We ran dielectric-dependent r2SCAN hybrid on r2SCAN geometries on the screw-oriented perfect dislocation in SiC (F-43m, #216) (Burgers vector 1/2⟨110⟩, line along ⟨110⟩, core structure: shuffle set, in the middle of a six-membered ring, dipole array with cores 15 Å apart) (remark: not checked against measurements) and found that its total dislocation energy per unit length, core plus elastic is 2.249 eV/Å.
When the 30° Shockley partial dislocation in GaSb (F-43m, #216) (Burgers vector 1/6⟨112⟩, line along ⟨110⟩, glide plane (111), core structure: Ga core: glide set, with its core atoms paired along the line; Sb core: glide set, unreconstructed, dipole array with cores 21 Å apart) is calculated with HSE06 on r2SCAN geometries (remark: not checked against measurements; the cell has little or no gap, so it may not be converged), the average line energy of the Ga- and Sb-terminated dislocation cores, sum of core, elastic strain and fault terms is 0.376 eV/Å.
When the threading edge (a-type) dislocation in AlN (P63mc) (Burgers vector 1/3⟨11-20⟩, line along [0001], glide plane (1-100), core structure: 4 ring, dipole array with cores 18 Å apart) is calculated with dielectric-dependent r2SCAN hybrid on r2SCAN geometries (remark: not checked against measurements), the total dislocation energy per unit length, core plus elastic is 2.816 eV/Å.